Calculated properties

## CaCo2SiPb in I4mm
GGA-PBEsol results
bulk modulus: 87 GPa

## Gd3CuAg2O6 in C2/m, No. 12
GGA-PBEsol results
bulk modulus: 116 GPa

## KB2NbO6 in R-3, No. 148
SevenNet-l3i5 (machine-learned potential) results
bulk modulus: 45 GPa

## Rh2AgZn3 in P4/mmm, No. 123
GGA-PBEsol results
bulk modulus: 162 GPa

## ordered NbZr0.5Ti0.5N2 in P3m1, No. 156
GGA-PBEsol results
bulk modulus: 305 GPa

## Pt4Mg3In5 in P-43m, No. 215
GGA-PBEsol results
bulk modulus: 96 GPa

## BaAgZnIn in R3m
PET-OMAD-S (machine-learned potential) results
bulk modulus: 39 GPa

## K2Pd3Se4 in Fmmm, No. 69
GGA-PBEsol results
bulk modulus: 23 GPa

## Ga3BP4 in P-4m2, No. 115
GFN1-xTB (tight binding) results
bulk modulus: 84 GPa

## ordered Hg0.5Zn0.5S in P3m1, No. 156
Stillinger-Weber (force field) results
bulk modulus: 86 GPa

## BaSr2SnO in P4/mmm, No. 123
HSE results
bulk modulus: 44 GPa

## TlHSe in P-1, No. 2
HSE06+D3(BJ) results
bulk modulus: 14 GPa

## Rb2PoI6 in I4/m, No. 87
GGA-PBEsol results
bulk modulus: 11 GPa

## ordered Zn0.5Hg0.5S0.25Se0.75 in P3m1, No. 156
GGA-PBEsol results
bulk modulus: 59 GPa

## CuY3N in Pm-3m, No. 221
PET-MAD-S 1.6 (machine-learned potential) results
bulk modulus: 85 GPa

## ZrWFe2 in P4/mmm, No. 123
EAM (force field) results
bulk modulus: 188 GPa